Computed values

Mn₂TlSbTe (space group P4mm, #99) / a test of r²SCAN's magnetic order (no splitting calculated) / average altermagnetic splitting ⟨ΔE⟩ from HSE06: 0.000 eV
Sm₂Mo₂O₇ (space group I4₁/a, #88) / a test of r²SCAN+U's magnetic order (no splitting calculated) / average altermagnetic splitting ⟨ΔE⟩ from HSE06: 0.000 eV
gamma-manganese oxyhydroxide (space group P2₁/c, #14) / a test of r²SCAN's magnetic order (no splitting calculated) / average altermagnetic splitting ⟨ΔE⟩ from HSE06: 0.000 eV
Mn₂SnSe₄ (space group Cmmm, #65) / a study of an altermagnet's splitting in HSE06 (with r²SCAN's k-mesh correction) / average altermagnetic splitting ⟨ΔE⟩ from HSE06: 0.075 eV
FeSbO4 (space group Pnc2) / a study of an altermagnet's splitting in HSE06 (with r²SCAN+rVV10's k-mesh correction) (remark: from a coarse k-mesh) / average altermagnetic splitting ⟨ΔE⟩ from HSE06: 0.048 eV
RbFeBrCl₂ (space group Ibam, #72) / a study of an altermagnet's splitting in HSE06 (with r²SCAN's k-mesh correction) (remark: from a coarse k-mesh) / average altermagnetic splitting ⟨ΔE⟩ from HSE06: 0.060 eV
SrRuF5 (space group C2/c) / a test of r²SCAN's magnetic order (no splitting calculated) / average altermagnetic splitting ⟨ΔE⟩ from HSE06: 0.000 eV
RbMn₂I₅ (space group C2, #5) / a study of an altermagnet's splitting in HSE06 (with r²SCAN's k-mesh correction) / average altermagnetic splitting ⟨ΔE⟩ from HSE06: 0.052 eV
Tl₂Cu₃Pd₂PtO₈ (space group C2/c, #15) / a study of an altermagnet's splitting in HSE06 (with r²SCAN+rVV10's k-mesh correction) (remark: from a coarse k-mesh) / average altermagnetic splitting ⟨ΔE⟩ from HSE06: 0.037 eV
MnBr₂ (manganese(II) bromide) (space group Pbcn, #60) / a study of an altermagnet's splitting in HSE06 (with r²SCAN+U+rVV10's k-mesh correction) / average altermagnetic splitting ⟨ΔE⟩ from HSE06: 0.047 eV
Cu3TiO4 (space group Pnnm) / a test of r²SCAN's magnetic order (no splitting calculated) / average altermagnetic splitting ⟨ΔE⟩ from HSE06: 0.000 eV
SrCuCrS₃ (space group Cmcm, #63) / a test of r²SCAN's magnetic order (no splitting calculated) / average altermagnetic splitting ⟨ΔE⟩ from HSE06: 0.000 eV
CuZnGeO4 (space group Pccm) / a test of r²SCAN's magnetic order (no splitting calculated) / average altermagnetic splitting ⟨ΔE⟩ from HSE06: 0.000 eV
Ca₂V₃O₅ (space group P4₂/m, #84) / a test of r²SCAN's magnetic order (no splitting calculated) / average altermagnetic splitting ⟨ΔE⟩ from HSE06: 0.000 eV
Na₂MnH₂O (space group Cc, #9) / a study of an altermagnet's splitting in HSE06 (with r²SCAN's k-mesh correction) (remark: from a coarse k-mesh) / average altermagnetic splitting ⟨ΔE⟩ from HSE06: 0.113 eV
LiFeF₄ (space group Pnc2, #30) / a study of an altermagnet's splitting in HSE06 (with r²SCAN+U's k-mesh correction) / average altermagnetic splitting ⟨ΔE⟩ from HSE06: 0.037 eV
FeMoO(PO₄) (space group Imma, #74) / a test of r²SCAN+U's magnetic order (no splitting calculated) / average altermagnetic splitting ⟨ΔE⟩ from HSE06: 0.000 eV
RbMn₂ScS₄ (space group Cmme, #67) / a study of an altermagnet's splitting in HSE06 (with r²SCAN+rVV10's k-mesh correction) / average altermagnetic splitting ⟨ΔE⟩ from HSE06: 0.218 eV
NiBO₃ (space group Cmcm, #63) / a test of r²SCAN+U's magnetic order (no splitting calculated) / average altermagnetic splitting ⟨ΔE⟩ from HSE06: 0.000 eV
FeWCl₇ (space group Ama2, #40) / a test of r²SCAN+rVV10's magnetic order (no splitting calculated) / average altermagnetic splitting ⟨ΔE⟩ from HSE06: 0.000 eV
FeSiO₃ (ferrous metasilicate) (space group C2/c, #15) / a test of r²SCAN+U's magnetic order (no splitting calculated) / average altermagnetic splitting ⟨ΔE⟩ from HSE06: 0.000 eV
Mn2SiSe4 (space group Pnma) / a study of an altermagnet's splitting in HSE06 (with r²SCAN+rVV10's k-mesh correction) (remark: from a coarse k-mesh) / average altermagnetic splitting ⟨ΔE⟩ from HSE06: 0.020 eV
FeNbO₄ (iron(III) niobate) (space group I4₁md, #109) / a study of an altermagnet's splitting in HSE06 (with r²SCAN's k-mesh correction) / average altermagnetic splitting ⟨ΔE⟩ from HSE06: 0.120 eV
Mn₃Fe₂O₂F₈ (space group P2₁/c, #14) / a study of an altermagnet's splitting in HSE06 (with r²SCAN+U's k-mesh correction) (remark: from a coarse k-mesh) / average altermagnetic splitting ⟨ΔE⟩ from HSE06: 0.071 eV
CuFeCl4 (space group P-42c) / a study of an altermagnet's splitting in HSE06 (with r²SCAN+rVV10's k-mesh correction) / average altermagnetic splitting ⟨ΔE⟩ from HSE06: 0.044 eV
NbI₃ (niobium triiodide) (space group Cc, #9) / a test of r²SCAN+rVV10's magnetic order (no splitting calculated) / average altermagnetic splitting ⟨ΔE⟩ from HSE06: 0.000 eV
La₂RhO₄ (space group Cmce, #64) / a test of r²SCAN's magnetic order (no splitting calculated) / average altermagnetic splitting ⟨ΔE⟩ from HSE06: 0.000 eV
LiMn₂CuP₂ (space group P4₂22, #93) / a study of an altermagnet's splitting in HSE06 (with r²SCAN's k-mesh correction) (remark: from a coarse k-mesh) / average altermagnetic splitting ⟨ΔE⟩ from HSE06: 0.124 eV
Cu3Pd2O5 (space group P42/m) / a study of an altermagnet's splitting in HSE06 (with r²SCAN's k-mesh correction) / average altermagnetic splitting ⟨ΔE⟩ from HSE06: 0.054 eV
Ca₃MnO₄ (space group C2/m, #12) / a test of r²SCAN+U's magnetic order (no splitting calculated) / average altermagnetic splitting ⟨ΔE⟩ from HSE06: 0.000 eV
MnPO4·H2O (space group C2/c) / a test of r²SCAN+U's magnetic order (no splitting calculated) / average altermagnetic splitting ⟨ΔE⟩ from HSE06: 0.000 eV
CaMnF₅ (space group C2/c, #15) / a study of an altermagnet's splitting in HSE06 (with r²SCAN+U's k-mesh correction) / average altermagnetic splitting ⟨ΔE⟩ from HSE06: 0.005 eV